Simulation summary

At the r2SCAN+rVV10 level, the band of the O-H stretch of weakly hydrogen-bonded OH bonded to two Al (mixed with the O-H stretch of hydrogen-bonded OH bonded to two Al; one mode per cell) at the reacting site before the step O-H* + O-MoF5* → (O)2MoF4* + HF (earlier: MoF6 binds at O-H and loses F as HF) on OH-terminated α-Al2O3(0001) with 15.3 bridging OH nm⁻² (1.4 nm² cell) shows a mean length of the stretching bonds of 0.962 Å, a Cartesian force constant between the bond's two atoms (along the bond) of 48.9 eV/Å² and a hydrogen-bond length from H to F of 2.25 Å. At the r2SCAN+rVV10 level, the band of the Sn-H stretch of SnH3 bonded to Si (the lower in wavenumber of 2 such; one mode per cell) at the reacting site after the step SnH4(g) → SnH3* + H* (at the two atoms of one dimer (bare Si and bare Si)) on clean Si(001)-2×1 (2.4 nm² cell) (remark: the product may have lower forms) shows a mean length of the stretching bonds of 1.721 Å and a Cartesian force constant between the bond's two atoms (along the bond) of 11.9 eV/Å². According to DFT-PBEsol, the band of the O-H stretch of hydrogen-bonded OH bonded to Si (the higher in wavenumber of 2 such; one mode per cell) at the reacting site after the step O-H* + HfCp(NMe2)3 → O-Hf(C5H5)(NMe2)2* + HNMe2 on (101) surface of α-cristobalite SiO2 with 4.9 Q³ silanols/nm² (1.6 nm² cell) (remark: the product may have lower forms) has a mean length of the stretching bonds of 1.005 Å. According to r2SCAN+rVV10, the band of the antisymmetric N-H stretch of hydrogen-bonded NH2 bonded to Si (6 modes per cell) on β-Si3N4(10-10) with surface densities of 4.5 nm⁻² for NH2 and 4.5 nm⁻² for NH (1.3 nm² cell) has a mean length of the stretching bonds of 1.015 Å and a Cartesian force constant between the bond's two atoms (along the bond) of 40.4 eV/Å².